crystal & method & nearest surface Ir distance from adsorbate C [angstrom] & longest carbon-carbon bond length in the adsorbate [angstrom] & longest carbon-hydrogen bond length in the adsorbate [angstrom] \\
\hline
CHCCHCHC on Ir(100) & rev-vdW-DF2 & 1.90 & 1.46 & 1.10 \\